Relaxed structures from a DFT study of Al on B's site next to Si on B's site in BN (P63/mmc); at the measured lattice

They can include metastable forms, forms that only their symmetry keeps from distorting, and reference structures, such as a clean host or a free molecule. Many lattices were held, and may come from another functional. Learned potentials proposed many of the starting structures, and made any amorphous part.

A supercell with the defect (1 Al, 82 B, 84 N and 1 Si atoms, charge -1), relaxed in r2SCAN:
168
Lattice="-8.764 6.5056 -6.661 -8.764 6.5056 6.661 8.764 6.5056 -6.661" pbc="T T T"
N 0.039 11.738 -11.672
B -1.212 12.473 -11.639
N -1.218 13.913 -11.584
B -3.766 9.236 -8.522
B -1.263 9.237 -8.511
N -2.514 9.983 -8.528
B -6.266 9.27 -8.368
N -5.017 9.987 -8.407
N -0.01 9.988 -8.392
B -5.015 11.427 -8.373
B -2.514 11.417 -8.423
B -0.015 11.427 -8.364
N -3.764 12.152 -8.366
N -1.262 12.153 -8.365
B 1.238 9.272 -8.349
B 3.746 9.281 -8.3
N 2.496 10.001 -8.32
N -6.269 12.16 -8.339
B -6.267 13.603 -8.325
B -3.764 13.595 -8.303
B -1.264 13.595 -8.306
N -5.017 14.322 -8.287
N -2.513 14.317 -8.264
B -5.016 15.769 -8.254
N -6.268 16.498 -8.299
B -9.896 14.627 -5.274
N -9.958 16.09 -5.246
B -3.727 8.089 -5.056
N -3.731 9.533 -5.061
B -2.486 10.254 -5.055
B -8.722 16.798 -5.077
N -6.224 5.213 -4.997
N -3.728 5.202 -4.992
N -1.231 5.197 -4.995
N 1.272 5.202 -4.997
N 3.771 5.25 -4.988
N 6.305 5.259 -5.019
B -7.474 5.941 -4.997
B -4.974 5.928 -5.009
B -2.479 5.921 -5.022
B 0.019 5.916 -5.006
B 2.517 5.943 -4.97
B 5.037 5.961 -4.977
N -7.475 7.383 -4.988
N -4.976 7.371 -5.021
N -2.483 7.363 -5.03
N 0.012 7.359 -5.015
N 2.515 7.382 -4.955
B -6.225 8.098 -5.015
B -1.236 8.082 -5.043
B 1.257 8.084 -4.987
N -6.221 9.539 -5.016
N -1.243 9.526 -5.045
N 1.244 9.52 -4.977
B 0.001 10.25 -5.01
B -7.467 10.268 -4.961
B -4.975 10.261 -5.044
N -7.443 11.71 -4.962
N -4.968 11.706 -5.028
N -2.489 11.7 -5.03
N -0.014 11.694 -4.995
B -6.208 12.437 -4.994
B -3.728 12.43 -5.019
B -1.249 12.426 -5.002
N -8.673 13.896 -4.953
N -6.204 13.883 -4.965
N -3.726 13.875 -4.986
N -1.247 13.872 -4.973
B -7.448 14.616 -4.967
B -4.967 14.606 -4.973
B -2.484 14.6 -4.974
N -7.467 16.065 -5.015
N -4.973 16.051 -4.966
B -6.223 16.78 -4.992
N 5.034 7.403 -4.918
B -8.725 8.113 -4.947
B 3.771 8.106 -4.922
B 6.288 8.134 -4.873
N -8.717 9.548 -4.914
N 3.76 9.541 -4.897
B 2.491 10.237 -4.922
N -11.241 9.574 -4.776
B -8.682 12.435 -4.837
B -9.96 10.285 -4.747
N -9.876 11.691 -4.571
Si -11.244 12.741 -4.282
B -11.281 13.512 -2.298
N -12.545 14.32 -1.942
N -10.012 14.32 -1.932
N -1.258 7.837 -1.757
B -1.253 9.283 -1.765
N -5.022 10.006 -1.76
N -2.512 10.007 -1.79
B -13.765 13.613 -1.765
B -0.007 2.773 -1.651
N 1.242 3.493 -1.67
B -6.275 4.935 -1.662
B -1.257 4.942 -1.658
B 1.245 4.936 -1.672
N -7.522 5.656 -1.674
N -2.513 5.669 -1.663
N -0.009 5.665 -1.672
B -7.53 7.098 -1.67
B -0.003 7.108 -1.711
N -6.272 7.832 -1.687
N 1.245 7.829 -1.692
B -6.28 9.283 -1.7
B -3.767 9.32 -1.712
B 1.249 9.276 -1.692
N -7.523 9.996 -1.652
N -0.006 10.002 -1.742
B -15.022 11.444 -1.66
B -0.004 11.45 -1.712
B -7.533 11.45 -1.654
B -5.023 11.46 -1.727
B -2.512 11.459 -1.748
N -13.778 12.157 -1.668
N -6.27 12.171 -1.681
N -3.766 12.175 -1.718
N -1.26 12.173 -1.714
B -8.791 13.616 -1.739
B -6.275 13.619 -1.656
B -3.766 13.622 -1.667
B -1.259 13.62 -1.669
N -15.035 14.333 -1.69
N -7.52 14.336 -1.665
N -2.513 14.343 -1.65
B -2.511 2.778 -1.635
N -3.764 3.502 -1.63
N -1.261 3.499 -1.641
B -3.762 4.943 -1.637
N -5.017 5.669 -1.644
B -5.045 7.1 -1.62
B -2.48 7.101 -1.608
N -8.774 7.818 -1.637
B -8.777 9.266 -1.6
B -12.517 11.43 -1.581
B -10.038 11.432 -1.571
N -11.278 12.125 -1.607
N -8.775 12.161 -1.639
N -5.016 14.342 -1.645
B -11.277 9.259 -1.544
N -12.532 9.975 -1.524
N -10.022 9.976 -1.522
N -3.769 7.853 -1.442
Al -3.75 8.057 0.636
N -2.237 7.317 1.065
N -3.728 9.734 1.181
N -5.119 7.278 1.434
B -2.463 10.336 1.416
N -6.233 9.542 1.533
B -4.979 10.324 1.477
B -6.282 8.071 1.566
B -7.483 10.258 1.633
N -6.316 5.161 1.734
B -7.537 5.913 1.694
B -5.08 5.883 1.707
N -7.539 7.363 1.696
B -8.766 8.093 1.693
N -11.243 9.538 1.699
N -8.744 9.538 1.68
B -12.49 10.265 1.685
B -9.992 10.261 1.682
B -3.754 3.782 1.869
N -3.829 5.206 1.926
N -7.52 5.661 4.984
B -7.515 7.109 4.992
N -8.773 7.833 5.008
